Computed values

We ran r2SCAN ΔSCF on r2SCAN+rVV10 geometries on a surface Hf atom (bonded to 6 O; 1.7 Å below the adsorbate-free surface's top heavy atom) beside intact adsorbed O3 on aminated monoclinic HfO2(001) slab with 3.8 NH2 and 3.8 OH per nm², both in bridge sites (at a coverage of 0.95/nm²) (remark: its lab check passed, but had no case like this; the surface is metastable, as it has a lower form; its calibration, in a metal, may not carry over; at best metastable, as a reacted form is lower; a bond of the surface opens; less sure for a transition metal in a compound) and found that its Hf 4f7/2 core ionization energy (relative to the vacuum level of the surface with no adsorbate, calibrated using one experimental peak) is 20.82 eV.